- CuScHfS$_4$ in Imma, Gd replacing Cu: r²SCAN with HSE06 band edges (remark: further charges may be stable; 4f levels left out) trap level E$_t$ − E$_v$ (+2/+1) 0.87 eV, trap depth E$_c$ − E$_t$ (+2/+1) 0.03 eV, trap level E$_t$ − E$_v$ (+1/0) 0.89 eV, trap depth E$_c$ − E$_t$ (+1/0) 0.01 eV
- hafnium silicon telluride in P4/nmm, negative charge carriers (e⁻): HSE06 + spin-orbit coupling thermoelectric power (TEP) at 900 K with doping of 1e+21 per cubic centimetre 0 μV K⁻¹